crystal & method & remark & E$_{segr}$ vs the same defect in bulk RhAl (<0 = bound) [eV] \\
\hline
diffusion of the pair of substitutional Ti and a vacancy on Al sites along the Σ5 (310)[001] symmetric tilt grain boundary in CsCl-type RhAl & RPBE & not checked against measurements & -0.69 \\